Calculations on the reaction O-H* + RuO4 → O-RuO3(OH)* at a full inhibitor layer of HCOOH (bound by HCOOH + OH* → CHO2* + H2O; 4.1 per nm²), less one molecule per cell, on amorphous SiO2 with 4.1 OH per 100 Å² of surface (1.45 nm² surface unit cell, gas-phase pressure of 10 Pa) with transition-state theory on HSE06-D3(BJ)//r2SCAN+rVV10 (remark: not checked against measurements; one patch of a glass that a learned potential made; the slab has a lower form; with estimated vibrations) yield a log k (base 10, k in s⁻¹) for the surface reaction from the adsorbed state at 250 °C of -6.3.